- α-cristobalite SiO2(101) with 4.9 single silanols per nm², reaction Mg-O-H* + AlMe3 → Mg-O-AlMe2* + CH4 (next cycle's ligand exchange; following O-H* + MgCp2 → O-Mg(C5H5)* + CpH and then O-Mg(C5H5)* + H2O → O-Mg(OH)* + CpH; the grafted Mg is bonded to two O and one OH of the surface), 1.63 nm² cell: HSE06-D3(BJ)//r²SCAN+rVV10 (remark: the reference surface relaxed to a lower form; the starting fragment isn't quite the equation's; the surface rearranged as it relaxed) lowest unoccupied energy level of the product slab with respect to vacuum, without any gaseous by-product -1.38 eV